Calculated properties

Task: estimate the r²SCAN result for SbGa3P3As [R3m] (remark: without LO-TO splitting).
Answer: ω_max(Γ) 367 1/cm

Task: estimate the PBEsol result for Ba3S2Se [P-3m1] (remark: without LO-TO splitting).
Answer: ω_max(Γ) 228 1/cm

Q: What does PBEsol give for BaLaCu2As2 [P-3m1]?
A: The ν_VRH is 0.251, the isotropic aggregate V_P is 4.460 km s⁻¹, the polycrystalline shear wave velocity is 2.572 km s⁻¹ and the Debye temperature Θ_D from the average sound velocity is 301.6 K.

Task: estimate the mBEEF result for MoSi2-type Au2Al ((110) biaxial strain, ε = +2%).
Answer: mean atomic volume 16 Å3/atom

Task: estimate the r2SCAN+D3(BJ) result for InGaSe2I2 [Cm, No. 8].
Answer: minimum first-shell distance around In 2.618 angstrom and distance from indium to the furthest atom in its first coordination sphere 2.689 angstrom

Q: What does r2SCAN+SOC give for ZrTiCo2Cu2In2 [P-4m2, No. 115] ((110) biaxial strain, ε = +0.8%)?
A: The mean atomic volume is 15 Å3/atom.

Q: What does LDA (VWN) give for ScNb2Mn3 intermetallic [P4/mmm, No. 123]?
A: The electronic density of states near the Fermi level (within about 0.2 eV) is 1.082 states/eV per atom, the near-E_F spin polarization is -45.61 % and the largest on-site spin moment is 1.693 μB.

Task: estimate the r²SCAN result for Sc2TiMnAu8 intermetallic [I4/mmm, No. 139].
Answer: theoretical density 13.91 g/cm³, nearest-neighbor distance averaged over all atoms 2.815 angstrom, a-axis length 4.942 angstrom, c lattice constant 17.29 angstrom and mean distance d_avg of the 10 nearest atoms from the Ti site 2.833 angstrom